Calculated properties

| Crystal | Symmetry | System | Method | Remark | Result | experiment |
|---|---|---|---|---|---|---|
| Li2Ni19Si6O32 | R3m, #160 | - | harmonic phonons (r2SCAN, with PBEsol+U's Born charges) | - | zero-point energy EZP from r2SCAN phonons 75.1 meV/atom; max. phonon freq. (r2SCAN) 1028 cm-1; softest cell-doubling zone-boundary phonon in r2SCAN (imaginary frequencies given as negative) 37 cm-1; upper-to-lower edge frequency ratio of the lowest phonon band gap (r2SCAN, 1 if no gap) 1.05 | - |
| elemental tin (Sn) | I-43m, #217 | spin-restricted | r2SCAN+rVV10 | - | mass density 5.16 g/cc; energy of cohesion 3.37 eV/atom | Sn (I41/amd): cohesive energy = 3.14 eV per atom (0 K); Sn (white tin (tetragonal), I41/amd): density = 7.31 g/cm³ |
| Ba3CdTe5 | P6_3/m, #176 | - | an independent-particle absorption spectrum (r2SCAN+rVV10, shifted to HSE06's gap) | - | theoretical absorption onset offset E_onset − Eg 0.45 eV; birefringence at 589 nm 0.255; real part of the complex refractive index at 589 nm 2.97 | - |
| (10-11) Laves phase Mg2Ir3Si surface | - | - | DFT-r2SCAN | - | surface energy per unit area 1.73 J/m2 | - |
| Lu5Mo2O12 | C2, #5 | temperature: 300 | Boltzmann equation in r2SCAN+U | without scattering by spins | κl,avg at T = 300 K from r²SCAN+U 4.38 W/(m K); r2SCAN+U BTE phonon thermal conductivity κph in the direction of poorest heat conduction at 300 K 3.57 W/(m K); κ_lat anisotropy ratio (max/min) at 300 K from BTE calculations using r2SCAN with a Hubbard U correction 1.40 | - |
| monoclinic lanthanum orthoniobate | - | - | DFT-r2SCAN | - | modulus of elasticity in shear 39 GPa; Young's modulus E 104 GPa | - |
| (-121) TaFe2Ru9Ga2Al4 surface | P-1, #2 | - | DFT-r2SCAN | - | surface energy per unit area 2.72 J/m2 | - |
| HgAsP | Pna21 | temperature: 600, bands: hse06, carriers: holes, doping: 19 | strained cells' stresses (r2SCAN+rVV10) | - | longitudinal elastic modulus (AMSET input) 89 GPa | - |
| Mg2SeS | P4/mmm | bands: hse06, direction: slowest, kelvin: 600, field: 100, length: 50 | ensemble Monte Carlo (on r2SCAN's valleys corrected by HSE06) | still rising where the simulation ends | maximum drift velocity of electrons at 600 K, in the slowest direction 1.22 10⁷ cm/s | - |
| HfV3O9 | Cc, #9 | - | r2SCAN+U | - | formation energy from the elements -2.69 eV/atom | - |
| iron diantimonide (FeSb2) | Pnnm, #58 | (001) surface | DFT-r2SCAN | - | E_vac − EF 4.28 eV | - |
| zirconium(II) iodide (ZrI2) | P6_3/mmc, #194 | - | HSE06 with spin-orbit coupling | - | Eg,dir − Eg (HSE06+SOC) 0.82 eV; HSE06 band gap reduction due to spin-orbit coupling 0.04 eV | - |
| copper(I) antimonide (Cu3Sb) | P6_3/mmc, #194 | - | DFT-r2SCAN | - | mass density 8.90 g/cc; formation energy ΔEcp relative to the most competing phases 89 meV/atom; energy of cohesion 3.47 eV/atom; density of states at the Fermi level 0.24 per eV per atom | - |
| trigonal dititanium carbide | R-3m, #166 | - | vdW-DF3-opt2 | - | mass density 4.61 g/cc; formation energy ΔEcp relative to the most competing phases 19 meV/atom; density of states at the Fermi level 0.65 per eV per atom | - |
| CdZn5Se3S3 | Pmm2 | - | HSE06, with r2SCAN's spin-orbit correction | - | theoretical energy gap of the photodiode's absorbing layer 2.35 eV | - |
| A15 Ta3Sn | - | - | r2SCAN, with independent particles | - | Im(ñ) of the film at 193 nm 2.30; refractive index n of the film at 193 nm 1.81; layer thickness d (OD = 3, λ = 193 nm) 46 nm | - |
| MgZnBe4N4 | P-3m1, #164 | gap: HSE06 | r2SCAN with the gap of HSE06, with independent particles | - | highest principal refractive index n_max (λ → ∞) 2.21; single-oscillator energy E0 9.5 eV | - |
| CaDyTiNbO4N2 | P2_1, #4 | - | MS2 | - | formation energy from the elements -2.60 eV/atom | - |
| In4P2Te3 | Imm2 | - | r2SCAN+rVV10 | - | mass density 5.38 g/cc; formation energy ΔEcp relative to the most competing phases 17 meV/atom; energy of cohesion 3.17 eV/atom | - |
| SiB2O5 | Pbam, #55 | - | DFT-HSE06 | - | theoretical bandgap energy 8.38 eV | - |
| B19 WIr | Pmma, #51 | wavelength: 1000, thickness: 10 | DFT-r2SCAN | - | plasma energy (minimum over polarisation directions) 6.26 eV; ωp,mid/ωp,max (principal values) 0.97; R at 1000 nm 58 %; localised surface plasmon Q factor (−ε1/ε2) for 1000 nm light 0.08; lightness index L* 76; redness (a*) -2 | - |
| MgTiTaN3 | C2/m | - | DFT-r2SCAN | - | net spin moment 0.00 Bohr magnetons per atom | - |
| (112) ZnBeSe2 surface | P-4m2, #115 | - | DFT-r2SCAN | - | IP 6.07 eV | - |
| beta-KBiP2Se6 | - | - | DFT-r2SCAN | - | net spin moment 0.00 Bohr magnetons per atom | - |